Relaxed structures from a DFT study of one Br atom on free-standing monolayer h-BN with a single B vacancy whose 3 rim atoms are replaced by O

They can include metastable forms, forms that only their symmetry keeps from distorting, and reference structures, such as a clean host or a free molecule. Many lattices were held, and may come from another functional. Learned potentials proposed many of the starting structures, and made any amorphous part.

A sheet (35 B, 1 Br, 33 N and 3 O atoms, net moment 1 μB), relaxed in r2SCAN+rVV10:
72
Lattice="14.9898 0 0 -7.4949 12.9816 0 0 0 14" pbc="T T F"
N 2.462 1.399 5.641
N 4.987 1.42 5.644
N 7.495 1.422 5.643
N 10.004 1.421 5.639
O 0.003 1.521 5.632
B 3.725 2.128 5.642
B 6.24 2.142 5.643
B 8.747 2.143 5.64
B 1.224 2.151 5.637
N -1.247 3.595 5.618
N 1.252 3.593 5.634
N 3.742 3.576 5.642
N 6.245 3.584 5.644
N 8.746 3.584 5.638
N 11.249 3.578 5.626
B 0.004 4.316 5.626
B 2.501 4.308 5.64
B 4.994 4.302 5.647
B 7.495 4.307 5.644
B 9.995 4.304 5.633
B 12.492 4.309 5.627
N -2.498 5.749 5.629
N 2.501 5.749 5.644
N 9.993 5.749 5.636
N 0.002 5.754 5.628
N 7.496 5.751 5.65
B -1.248 6.471 5.632
B 1.252 6.471 5.641
B 8.743 6.476 5.648
B 11.242 6.47 5.638
N -3.746 7.91 5.646
N -1.247 7.912 5.64
N 1.251 7.912 5.649
B -2.496 8.632 5.647
B 0.002 8.633 5.647
B -5.004 12.929 5.65
B 0.001 12.962 5.65
N 12.531 1.399 5.683
B 11.251 2.139 5.66
B -1.199 2.162 5.656
N 4.999 5.748 5.654
B 3.75 6.469 5.654
B 6.249 6.475 5.657
N 3.749 7.91 5.662
N 6.252 7.923 5.664
N 8.741 7.923 5.656
B 2.499 8.631 5.658
B 4.997 8.631 5.666
B 9.996 8.632 5.654
B 7.497 8.662 5.662
N -4.988 10.072 5.659
N -2.493 10.073 5.654
N 0.002 10.075 5.653
N 2.496 10.072 5.659
N 4.992 10.071 5.667
N 7.497 10.12 5.661
B -6.221 10.821 5.659
B -3.739 10.793 5.656
B -1.246 10.797 5.653
B 1.249 10.796 5.656
B 3.742 10.789 5.66
B 6.226 10.816 5.663
O -6.159 12.19 5.651
N -3.739 12.235 5.653
N -1.246 12.24 5.652
N 1.25 12.24 5.653
N 3.741 12.233 5.65
O 6.162 12.189 5.655
B 5.005 12.909 5.676
B -2.495 12.96 5.65
B 2.497 12.959 5.652
Br 12.559 1.411 8.382

A sheet (35 B, 1 Br, 33 N and 3 O atoms, net moment 1 μB), relaxed in r2SCAN+rVV10:
72
Lattice="14.9898 0 0 -7.4949 12.9816 0 0 0 14" pbc="T T F"
B 4.997 0 5.736
B 7.494 0.002 5.744
B 9.99 0 5.733
N 2.459 1.421 5.706
N 4.984 1.441 5.733
N 7.493 1.444 5.737
N 10.003 1.441 5.726
N 12.528 1.421 5.698
O -0.002 1.541 5.681
B 11.265 2.15 5.718
B -1.223 2.174 5.703
B 1.22 2.174 5.708
B 3.722 2.15 5.726
B 6.239 2.163 5.736
B 8.748 2.163 5.731
N -1.251 3.614 5.725
N 1.248 3.614 5.728
N 3.739 3.597 5.737
N 6.242 3.605 5.734
N 8.744 3.605 5.729
N 11.248 3.597 5.727
B -2.501 4.329 5.734
B -0.002 4.335 5.736
B 2.498 4.329 5.741
B 4.992 4.323 5.739
B 7.493 4.328 5.731
B 9.995 4.323 5.731
N -2.501 5.771 5.746
N 4.996 5.769 5.742
N 7.493 5.772 5.73
N 9.991 5.769 5.734
B 6.246 6.497 5.735
B 8.741 6.496 5.73
B 11.24 6.49 5.741
N -3.749 7.932 5.743
N 6.249 7.944 5.731
N 8.738 7.944 5.725
B -4.997 8.653 5.731
B 4.994 8.653 5.739
B 7.494 8.683 5.719
N -4.991 10.093 5.724
N -2.496 10.095 5.748
N 4.988 10.093 5.728
N 7.494 10.142 5.701
B -6.224 10.837 5.704
B -3.742 10.814 5.734
B 3.739 10.814 5.737
B 6.222 10.838 5.703
O -6.16 12.211 5.681
O 6.158 12.211 5.67
N -3.742 12.257 5.727
N -1.249 12.261 5.746
N 1.246 12.261 5.746
N 3.739 12.257 5.725
B -5.003 12.953 5.708
B 5 12.953 5.7
N -0.001 5.774 5.752
N 2.498 5.771 5.753
B -1.252 6.492 5.753
B 1.249 6.493 5.757
B 3.747 6.49 5.751
N -1.251 7.934 5.757
N 1.248 7.934 5.762
N 3.746 7.932 5.754
B -2.499 8.653 5.75
B -0.001 8.655 5.76
B 2.496 8.653 5.758
N -0.002 10.097 5.759
N 2.493 10.095 5.754
B -1.249 10.819 5.752
B 1.246 10.819 5.754
Br -7.487 12.974 8.33

A sheet (35 B, 1 Br, 33 N and 3 O atoms, net moment 1 μB), relaxed in r2SCAN+rVV10:
72
Lattice="14.9898 0 0 -7.4949 12.9816 0 0 0 14" pbc="T T F"
Br 7.455 10.17 5.618
B 7.484 8.671 8.335
N 7.484 10.15 8.317
B -6.215 10.859 8.329
B 6.194 10.858 8.348
N -3.75 12.265 8.348
B 4.989 0.008 8.351
B 7.485 0.01 8.36
B 9.981 0.008 8.369
N 2.45 1.429 8.359
N 4.975 1.449 8.354
N 9.994 1.449 8.368
N 12.52 1.429 8.379
O -0.01 1.549 8.379
N 7.485 1.452 8.359
B -1.228 2.18 8.375
B 1.207 2.18 8.367
B 3.713 2.158 8.357
B 6.23 2.171 8.357
B 8.74 2.17 8.362
B 11.257 2.158 8.37
N -1.26 3.622 8.366
N 1.239 3.622 8.363
N 3.73 3.605 8.36
N 6.234 3.613 8.358
N 8.736 3.613 8.36
N 11.239 3.605 8.364
B -0.01 4.343 8.363
B 2.488 4.337 8.361
B 4.982 4.33 8.36
B 7.485 4.334 8.357
B 9.987 4.33 8.359
B 12.481 4.337 8.362
N -2.51 5.779 8.356
N -0.01 5.783 8.359
N 2.489 5.779 8.361
N 4.987 5.776 8.364
N 7.485 5.779 8.357
N 9.982 5.776 8.356
B -1.261 6.501 8.356
B 1.24 6.501 8.36
B 3.738 6.498 8.364
B 6.237 6.5 8.362
B 8.733 6.5 8.356
B 11.231 6.498 8.353
N -3.759 7.941 8.351
N -1.26 7.942 8.354
N 1.239 7.942 8.361
N 3.738 7.941 8.369
N 6.239 7.95 8.369
N 8.73 7.95 8.357
B -2.508 8.662 8.351
B -0.01 8.663 8.358
B 2.487 8.662 8.367
B 4.984 8.661 8.369
B 9.985 8.661 8.35
N -4.998 10.101 8.357
N -2.504 10.103 8.352
N -0.01 10.105 8.36
N 2.483 10.103 8.373
N 4.977 10.101 8.382
B -3.748 10.824 8.351
B -1.257 10.827 8.355
B 1.236 10.827 8.366
B 3.727 10.824 8.378
O -6.169 12.22 8.352
O 6.148 12.22 8.38
N -1.258 12.269 8.354
N 1.237 12.269 8.365
N 3.73 12.265 8.376
B -5.012 12.963 8.351
B 4.992 12.963 8.377

A sheet (35 B, 33 N and 3 O atoms), relaxed in r2SCAN+rVV10:
71
Lattice="14.9898 0 0 -7.4949 12.9816 0 0 0 14" pbc="T T F"
N 2.461 1.399 13.999
N 4.987 1.42 13.999
N 7.496 1.422 13.998
N 10.006 1.42 13.997
N 12.531 1.399 13.997
O 0.001 1.521 13.999
B 3.724 2.128 13.999
B 6.241 2.141 13.998
B 8.751 2.141 13.997
B 11.269 2.128 13.998
B -1.217 2.151 13.998
B 1.219 2.151 13.998
N -1.248 3.593 13.995
N 1.251 3.593 13.997
N 3.742 3.576 13.998
N 6.245 3.584 13.997
N 8.747 3.584 13.995
N 11.251 3.576 13.995
B 0.001 4.314 13.996
B 2.5 4.308 13.998
B 4.994 4.302 13.998
B 7.496 4.306 13.996
B 9.998 4.302 13.995
B 12.493 4.308 13.994
N -2.498 5.75 13.994
N 2.501 5.75 13.997
N 4.999 5.748 13.998
N 9.994 5.748 13.994
N 0.001 5.753 13.995
N 7.496 5.751 13.996
B -1.249 6.471 13.995
B 1.251 6.471 13.997
B 3.75 6.469 13.998
B 6.249 6.476 13.997
B 8.744 6.476 13.995
B 11.243 6.469 13.994
N -3.746 7.911 13.995
N -1.248 7.912 13.996
N 1.25 7.912 13.998
N 3.749 7.911 13.999
N 6.252 7.923 13.997
N 8.741 7.923 13.995
B -2.496 8.632 13.996
B 0.001 8.633 13.998
B 2.499 8.632 13.999
B 4.997 8.632 13.999
B 9.996 8.632 13.996
B 7.496 8.663 13.997
N -4.989 10.072 13.997
N -2.493 10.073 13.998
N 0.001 10.075 13.999
N 2.496 10.073 14
N 4.991 10.072 13.999
N 7.496 10.121 13.998
B -6.222 10.82 13.998
B -3.74 10.793 13.998
B -1.246 10.797 13.999
B 1.249 10.797 14
B 3.742 10.793 13.999
B 6.225 10.82 13.998
O -6.159 12.19 13.999
N -3.739 12.236 13.999
N -1.247 12.24 14
N 1.249 12.24 13.999
N 3.742 12.236 13.999
O 6.161 12.19 13.998
B -5.004 12.93 13.999
B 5.007 12.93 13.999
B -2.495 12.96 14
B 0.001 12.962 13.999
B 2.498 12.96 13.999
